1. pristine NiAl(110), surface Ni atom (bonded to 6 Al and 4 Ni, and to C of the adsorbate; 0.1 Å below the adsorbate-free surface's top heavy atom; one of 2 alike) beside reacted InMe3 (split into C2H6In (on Al and Ni) and CH3 (on Al and Ni)), adsorbed at an areal density of 1.08/nm²: PBEsol ΔSCF on r²SCAN+rVV10 geometries (remark: its lab check passed, but had no case like this; other products may be lower) Ni 2p3/2 BE (vs. EF, one-point calibration to experiment) 852.61 eV, XPS chemical shift of Ni 2p3/2 from the substrate component -0.26 eV
2. bare NiSi(010), in the setting Pnma, whose b is the shortest axis, surface Ni atom (bonded to 4 Si, and to F of the adsorbate; 0.2 Å above the adsorbate-free surface's top heavy atom) beside reacted MoF6 (split into F4Mo (on Ni and Si) and 2 × F (on Si)), coverage 0.89 per nm²: r²SCAN ΔSCF on r²SCAN+rVV10 geometries (remark: its lab check passed, but had no case like this; the thin slab distorts; the surface is metastable, as it has a lower form; its calibration, in a metal, may not carry over; other products may be lower) Ni 2p3/2 BE (vs. EF, one-point calibration to experiment) 853.11 eV